Simulation summary

According to DFT-r2SCAN, BN [F-43m] (-2.4% biaxial strain in the (001) plane) has an energy relative to the unstrained cell of 21.05 meV/atom and a mean in-plane stress, positive in tension of -24.29 GPa.
At the PET-MAD-S 1.6 (machine-learned potential) level, LuMn4Al8 [I4/mmm] (+1.2% shear strain between [110] and [001]) shows an energy relative to the unstrained cell of 0.360 meV/atom and a shear stress of 0.696 GPa.
At the DFT-PBEsol level, monoclinic SiGe5N8 [Pm, No. 6] (+0.75% biaxial strain in the (001) plane) shows an energy relative to the unstrained cell of 1.437 meV/atom and a mean in-plane stress, positive in tension of 2.681 GPa.
At the SevenNet-l3i5 (machine-learned potential) level, orthorhombic lithium gallium vanadium sulfide LiGaVS4 [Imma, No. 74] (+3% biaxial strain in the (100) plane, other dimensions held) shows an energy relative to the unstrained cell of 13.58 meV/atom and a mean in-plane stress, positive in tension of 3.576 GPa.
According to rev-vdW-DF2, InGaSe2 [R3m] (+1.5% uniaxial strain along [1-100]) has an energy relative to the unstrained cell of 1.130 meV/atom and a uniaxial stress, positive in tension of 0.926 GPa.
According to PET-MAD-S 1.6+D3(BJ) (machine-learned potential), TiCl4 [P2/c] (-0.8% biaxial strain in the (001) plane) has an energy relative to the unstrained cell of 0.256 meV/atom and a mean in-plane stress, positive in tension of -0.212 GPa.
At the MACE-MPA-0 (machine-learned potential) level, Fe7Co4Ni3 [P4mm] (+2.25% shear strain between [110] and [001]) shows an energy relative to the unstrained cell of 2.412 meV/atom and a shear stress of 2.928 GPa.
According to rigid-ion Morse (force field), monoclinic Ca2SiO4 [P2_1/c, No. 14] (-4.5% uniaxial strain along [100]) has an energy relative to the unstrained cell of 10.04 meV/atom and a uniaxial stress, positive in tension of -4.774 GPa.
According to MACE-MPA-0 (machine-learned potential), rhombohedral Cd6Se5Te [R3, No. 146] (-1% uniaxial strain along [0001]) has an energy relative to the unstrained cell of 0.513 meV/atom and a uniaxial stress, positive in tension of -0.523 GPa.
According to DFT-PBEsol, Pb2SSe [C2/m] (+3% biaxial strain in the (001) plane, other dimensions held) has an energy relative to the unstrained cell of 19.40 meV/atom and a mean in-plane stress, positive in tension of 3.602 GPa.
At the PET-OMat-S+D3(BJ) (machine-learned potential) level, tetragonal LaLiSb2O7 [I-4m2, No. 119] (-1.5% biaxial strain in the (001) plane) shows an energy relative to the unstrained cell of 3.039 meV/atom and a mean in-plane stress, positive in tension of -2.328 GPa.
At the PET-OMat-S (machine-learned potential) level, Mg2SnSiN4 [I-4] (-1.5% biaxial strain in the (100) plane) shows an energy relative to the unstrained cell of 3.998 meV/atom and a mean in-plane stress, positive in tension of -3.398 GPa.